With HISS, we obtain for LuTiSbO6 (P312) a calculated direct gap Eg,dir of 5.499 eV.

With r2SCAN+rVV10, we obtain for GeSbTe3 (P21/m, No. 11) a unit-cell parameter a of 7.066 angstrom, a cell length b of 4.113 angstrom, a lattice parameter c of 10.42 angstrom, a mass density of 6.333 g/cm³, a ⟨dNN⟩ of 2.874 angstrom and a lattice parameter β (conventional cell) of 90.84 °.

Calculations on RhAl6Ge2 (P-62m) with r2SCAN yield a heat of formation of -0.3 eV/atom.

Calculations on CsK2P (Fm-3m, No. 225) with PBEsol yield a Voigt–Reuss–Hill shear modulus of 8.79 GPa, a VRH Young's modulus of 22.55 GPa, an elastic constant C11 of 26.49 GPa, an elastic constant C12 of 12.68 GPa and an elastic constant C44 of 10.34 GPa.

With r2SCAN, we obtain for Au2In8NiPd (I4/mmm, No. 139) a heat of formation of -0.3 eV/atom.

Calculations on LaS4Sc3 (Pm-3m, No. 221) with HSE12 yield a density of states within about 0.2 eV of the Fermi energy of 0.434 states/eV per atom.

Calculations on Cs2H4Pt (I4/mmm, No. 139) with r2SCAN (remark: doubtful) yield a directionally averaged hole effective mass (harmonic mean) of 6.125 m_0.

In experiments on CuS (P63/mmc), the formation enthalpy is -53.1 kJ/mol (298 K). Calculations on CuS (F-43m, No. 216) with HSE06 yield a heat of formation of -0.1 eV/atom.

Calculations on Ge2Te5 (C2/m) with r2SCAN yield a mean distance d_avg of the 3 nearest atoms from the Ge site of 2.741 angstrom.

Calculations on AgInMg2Te4 (I-42m, No. 121) with r2SCAN+D4 yield a calculated band gap of 1.7 eV.

Calculations on MgCd2SeTe2 (Imm2) with GW (G0W0@r2SCAN) yield a calculated band gap of 2.2 eV.

With r2SCAN, we obtain for AlC2Ti (P-6m2, No. 187) a calculated band gap of 0.0 eV.

With HSEsol, we obtain for N5Nb4 (I4/m, No. 87) a density of states within about 0.2 eV of the Fermi energy of 0.149 states/eV per atom.

With HSE06, we obtain for TaW (Cmme, No. 67) an atomic volume of 17 Å^3/atom.

Calculations on AsF3 (Pna21, No. 33) (pressurized to 4.5 GPa) with rVV10 yield a minimum optical phonon frequency ω_min at the Γ point (imaginary modes negative) of 49.72 1/cm.

With PET-OMAD-S (machine-learned potential), we obtain for C2SiZr (P3m1, No. 156) (-1.2% (0001) biaxial strain) an E_strain of 3.014 meV per atom and a mean in-plane stress σ∥ (positive = tensile) of -3.155 GPa.

Calculations on V5RhAl2 (P-4m2) with HISS yield a density of states within about 0.2 eV of the Fermi energy of 0.184 states/eV per atom.

Calculations on As4Ga7N3 (R3, No. 146) with TASK (remark: doubtful) yield a directionally averaged hole effective mass (harmonic mean) of 0.925 m_0.

With PBEsol, we obtain for AlNbO6Pb2 (P4/mmm, No. 123) a directionally averaged hole effective mass (harmonic mean) of 0.441 m_0, a Voigt–Reuss–Hill shear modulus of 104.7 GPa, a VRH Young's modulus of 264.4 GPa, an elastic constant C11 of 340.5 GPa and an elastic constant C12 of 112.3 GPa.

With PBEsol+D3(BJ), we obtain for AgF6Sn (P-1, No. 2) (+1.5% (001) biaxial strain) a density of states within about 0.2 eV of the Fermi energy of 0.650 states/eV per atom.

With HSE06, we obtain for PtSSi (Pca21, No. 29) (pressurized to 15 GPa) a calculated band gap of 2.2 eV.

Calculations on V4InC2As (P-6m2) with PBEsol yield a bulk modulus B of 189 GPa.

Calculations on AgInSr (Imm2, No. 44) (-0.75% (001) biaxial strain) with MVS yield a density of states within about 0.2 eV of the Fermi energy of 0.495 states/eV per atom.

Calculations on CuDyP2 (I-4m2, No. 119) with PET-OMat-S (machine-learned potential) yield a heat of formation of -0.8 eV/atom.